DFT results

CdBe2Zn2Se5 (R3m, No. 160) | SevenNet-l3i5 (machine-learned potential) | single-crystal elastic constant C44: 19.79 GPa | Poisson's ratio ν_H in the Hill approximation: 0.323 | longitudinal sound velocity v_l (polycrystalline): 4.246 km s⁻¹ | shear sound speed (polycrystalline): 2.173 km s⁻¹ | Θ_D (elastic): 257.4 K
Ta2CrMn (P4/mmm, No. 123) | SevenNet-0 (machine-learned potential) | single-crystal elastic constant C44: 13.17 GPa | Poisson's ratio ν_H in the Hill approximation: 0.433 | longitudinal sound velocity v_l (polycrystalline): 4.618 km s⁻¹ | shear sound speed (polycrystalline): 1.591 km s⁻¹ | Θ_D (elastic): 220.8 K